Crystal; Space group; Theory; Result
monoclinic In2S3; C2/m; r2SCAN+rVV10; NN In–S separation 2.38 Å
triclinic BaFe2(P2O7)2; P-1; r2SCAN+U; "NN P–O separation 1.50 Å; NN Fe–O separation 1.97 Å; NN Ba–O separation 2.78 Å"
hexagonal ordered W0.875Mo0.125Se2; P-6m2; r2SCAN+rVV10; "NN Mo–Se separation 2.53 Å; NN W–Se separation 2.53 Å"
monoclinic Ga2Te5; Cc; r2SCAN+rVV10; "NN Ga–Te separation 2.57 Å; closest Te–Te contact distance 3.00 Å"
trigonal ordered HfSe1.5S0.5; P-3m1; r2SCAN+rVV10; "NN Hf–S separation 2.55 Å; NN Hf–Se separation 2.66 Å"
rhombohedral Sr3Gd4O9; R3; r²SCAN; "NN Gd–O separation 2.22 Å; NN Sr–O separation 2.45 Å"
orthorhombic V2SiO5; Fddd; r2SCAN+U; "NN Si–O separation 1.62 Å; NN V–O separation 1.97 Å"
tetragonal Ba2Nb5O9; P4/mmm; r²SCAN; "NN Nb–O separation 1.97 Å; NN Ba–O separation 2.86 Å"
monoclinic Cs2KRh(CN)6; P21/c; r²SCAN; "NN C–N separation 1.16 Å; NN Rh–C separation 2.00 Å; NN K–N separation 2.81 Å; NN Cs–N separation 3.22 Å"
Ruddlesden-Popper Sr2SnO4; I4/mmm; r²SCAN; "NN Sn–O separation 2.03 Å; NN Sr–O separation 2.40 Å"
cubic TiS2; -; r²SCAN; NN Ti–S separation 2.43 Å
monoclinic In2VF6; P21/c; r²SCAN; "NN V–F separation 1.91 Å; NN In–F separation 2.25 Å"
monoclinic Ba6RhN2; C2/m; r2SCAN+rVV10; "NN Ba–N separation 2.68 Å; NN Ba–Rh separation 2.94 Å"
triclinic C6H8BaN6O8; P-1; r2SCAN+rVV10; "NN O–H separation 0.97 Å; NN N–H separation 1.03 Å; NN C–O separation 1.24 Å; NN C–N separation 1.34 Å; NN Ba–O separation 2.72 Å"
orthorhombic LuSeI; Pmmn; r2SCAN+rVV10; "NN Lu–Se separation 2.77 Å; NN Lu–I separation 2.97 Å"
monoclinic GaSe; C2/m; r2SCAN+rVV10; "closest Ga–Ga contact distance 2.41 Å; NN Ga–Se separation 2.45 Å"
rhombohedral Sr7Ru6O21; R3; r²SCAN; "NN Ru–O separation 1.83 Å; NN Sr–O separation 2.53 Å"
rock-salt PbTe; Fm-3m; r2SCAN+rVV10; NN Pb–Te separation 3.25 Å
monoclinic Pd5As; C2/m; r²SCAN; NN Pd–As separation 2.46 Å
cubic Ca19Ag8N7; Fm-3m; r²SCAN; "NN Ca–N separation 2.33 Å; closest Ag–Ag contact distance 2.96 Å"
breyite (CaSiO3); -; r²SCAN; "NN Si–O separation 1.59 Å; NN Ca–O separation 2.28 Å"
monoclinic NaAgRe2O8; C2/m; r2SCAN+rVV10; "NN Re–O separation 1.73 Å; NN Na–O separation 2.28 Å; NN Ag–O separation 2.42 Å"
HgSbAs; R3m; r2SCAN+rVV10; "NN Sb–As separation 2.68 Å; NN Hg–As separation 3.31 Å"
tetragonal LiBiO2; P4/nmm; r2SCAN+rVV10; "NN Li–O separation 1.93 Å; NN Bi–O separation 2.02 Å"